| Crystal | Space group | Functional | Result |
|---|---|---|---|
| monoclinic NbCdI<sub>4</sub> | No. 12 | r2SCAN meta-GGA | mean density of states in a window of roughly ±0.2 eV centred on E<sub>F</sub> 0.765 states/eV per atom |
| rhombohedral Ge<sub>2</sub>Sb<sub>2</sub>Se<sub>5</sub> | No. 160 | rVV10 | isotropic shear modulus μ (Hill approximation) 13.83 GPa; E<sub>VRH</sub> 36.75 GPa; elastic stiffness constant C<sub>11</sub> 72.05 GPa; elastic stiffness constant C<sub>12</sub> 30.04 GPa; elastic stiffness constant C<sub>13</sub> 21.99 GPa; elastic stiffness constant C<sub>33</sub> 43.51 GPa |